Within PBE+D3(BJ), a sheet of Sb2SSeTe (Pm, No. 6) (3 ML) (remark: doubtful: the gap is so narrow that the bands may be crossed or inverted) is found to have a calculated bandgap energy of 0.05 eV.
CuZnS2 (P3m1, No. 156) (at a (0001) biaxial strain of +2%) was studied in DFT-PBE, where its average DOS within approximately ±0.4 eV of the Fermi level equals 0.512 states/eV per atom.
A (001) slab of AlW2 (Fmmm, No. 69) (19.6 Å thick) was studied in DFT-PBE (remark: doubtful: it includes the strain energy of another functional's geometry), where its surface formation energy equals 3.51 J/m2.
Within optB88-vdW, a (100) slab of RuVO4 (Cmmm, No. 65) (9.8 Å thick) is found to have an electron work function of 5.38 eV.
The (001) surface of rock-salt ZnO (Fm-3m) (4.3 Å film) was studied in MS2, where its IP equals 5.26 eV. Experiment gives ZnO (P63mc) an ionisation energy of 7.82 eV (photoemission threshold).
Within DFT-PBE, a (010) slab of HfZrO4 (Pmmn, No. 59) (5.4 Å thick) is found to have an EA of 2.25 eV.
Within PET-OMat-S (machine-learned potential), MgGeN2 (P3m1) is found to have a mean atomic volume of 12.3 Å³/atom.
Sn4S3Se4Te (P3m1, No. 156) was studied in DFT (LDA), where its average DOS within approximately ±0.4 eV of the Fermi level equals 0.166 states/eV per atom.
Within DFT-PBE, In_Si (6-fold site) in cubic Si3N4 (1 out of 12) is found to have a calculated widest DOS gap near the Fermi level EF of 1.962 eV and a calculated HOMO-LUMO gap of 0.000 eV. Measurements on undoped Si3N4 (c (cubic), Fd-3m) find a band gap of 4.8 eV.
A (001) film of TaB (≈8 Å thick, Ta → W substitution at the outermost Ta sites) was studied in DFT-PBEsol, where its average DOS within approximately ±0.2 eV of the Fermi level equals 0.545 states/eV per atom.
Cl substituting for O (next to 2 Pb) in Ruddlesden-Popper Ba2PbO4 (I4/mmm) (12.5% Cl) was studied in DFT-PBEsol, where its c equals 13.32 Å, its doped-site bond distance d_avg, averaged over the 2 nearest neighbours equals 2.687 Å and its relative change in mean atomic volume equals 16.04 %.
A (0001) slab of 4H-Ge (H-capped slab of thickness 6.6 Å) was studied in HSEsol, where its EA equals 3.62 eV.
Ge_P in RbPb2PBr2 (P-6m2, No. 187) (1 out of 4) was studied in DFT (r2SCAN) (remark: doubtful: the moment doesn't fit the electron count, so bands are partly filled on this k-mesh), where its total magnetic moment per cell equals 0.557 μB and its largest atomic spin magnetic moment equals 0.072 μB.
A (001) slab of rocksalt CsCl (Fm-3m, No. 225) (13.8 Å thick) was studied in HSE06@PBE, where its IP equals 6.79 eV. When CsCl (Pm-3m) is measured, the ionisation energy is 7.71 eV (photoelectric threshold).
In7AlP2As6 (Pm, No. 6) was studied in DFT (r2SCAN) (remark: doubtful: it includes the strain energy of another functional's geometry), where its formation energy per atom equals -0.40 eV/atom.
Within PET-OMat-S (machine-learned potential), Nb_Hf (4-fold site) in Hf3Ge2 (P4/mbm, No. 127) (1 out of 18) is found to have a substitution energy E_sub of 0.06 eV.
A (110) slab of TaRu2Al (P4/mmm, No. 123) (6.5 Å thick) was studied in DFT (r2SCAN) (remark: doubtful: it includes the strain energy of another functional's geometry), where its surface formation energy equals 2.64 J/m2.
A neutral Si-on-Hf antisite in HfSiO4 (F-43m) (24-atom cell) was studied in HSE06@PBE, where its calculated widest DOS gap near the Fermi level EF equals 6.141 eV and its calculated HOMO-LUMO gap equals 6.141 eV. Experimentally, undoped HfSiO4 (amorphous) has a band gap of 6.0 eV.
Within MACE-MPA-0 (machine-learned potential), Al_Sb (q = 0) (site 2 of 2) in Al2Ga2AsPSb2 (Pm, No. 6) (pure-element reservoirs, 32-atom supercell) is found to have a ΔEf of 1.24 eV.
Within DFT-PBE, a sheet of TiSe2 is found to have an electron work function of 5.36 eV.
A (10-10) slab of Ti2CN (R-3m, No. 166) (5.2 Å thick) was studied in DFT (r2SCAN), where its average DOS within approximately ±0.2 eV of the Fermi level equals 0.580 states/eV per atom.
Within DFT-PBE, BaCoO2 (P3_121, No. 152) is found to have a magnetization M of 0.75 Bohr magnetons per atom.
A sheet of Mo2SeSTe2 was studied in rSCAN (remark: doubtful), where its EA equals 4.59 eV.
MnFe3 (Cmmm) was studied in PET-OMat-S (machine-learned potential), where its bulk modulus equals 161 GPa.